Calculations on osmium diffusion via vacancies in trigonal niobium nitride Nb2N (P-31m, no. 162) (substituting for Nb, as a complex with a vacant Nb site) with DFT-r2SCAN yield a net atomic charge of Os from Bader analysis, lowest-energy state of -0.33 e, a magnetic moment of the osmium atom in the minimum-energy configuration of 0 μ_B, a ground-state relaxation volume of -7.2 Å^3 and a minimum Os-N distance in the ground state of 2.06 angstrom.